Calculated properties

## rutile VO2(110) slab (P42/mnm, no. 136)
r²SCAN results
electron work function: 5.77 eV
measured: VO2 (P21/c): work function 4.81 eV

## TmPdSn (Pnma), (210) surface
r²SCAN results
electron work function: 3.73 eV

## V3AlH(001) slab (P42/mnm, no. 136)
r²SCAN results
electron work function: 3.95 eV

## Li4NiGa2 (R-3m), (0001) surface, no spin
r²SCAN results
electron work function: 3.00 eV

## V2Mo(105) slab (I4/mmm, no. 139)
r²SCAN results
electron work function: 4.32 eV

## Pt2ZnGa2(01-11) slab (P-3m1, no. 164)
r²SCAN results
electron work function: 4.56 eV

## Li3Ag2F4(10-14) slab (R-3m, no. 166)
r²SCAN results
electron work function: 4.80 eV

## TaIrB2 (P-6m2), (11-22) surface
GGA-PBEsol results
electron work function: 4.27 eV

## Zr8Tc (C2/m), (201) surface
r²SCAN results
electron work function: 3.71 eV

## YZrRu(112) slab (Pnma, no. 62)
GGA-PBEsol results
electron work function: 3.48 eV

## ReAlSi (P4/nmm), (001) surface
r²SCAN results
electron work function: 3.16 eV

## Zr (R-3m), (11-26) surface
r²SCAN+D4 results
electron work function: 3.36 eV
measured: Zr (P63/mmc): work function 3.93 eV (photoelectric)